Simulation summary

## InGeSe3 in #162
r2SCAN+rVV10 results
exfoliation energy: 16.4 meV/Å²
exfoliation energy: 62 meV/atom
exfoliation energy from a better stacking: 17.0 meV/Å²
layer ionisation energy: 6.29 eV